RPBE predicts that Ni2Pt2GeSi3 [Pm] (remark: doubtful: it includes the strain energy of another functional's geometry) has a mixing energy relative to Pt4GeSi3 and Ni4GeSi3 in the Pm structure of 16.83 meV atom⁻¹.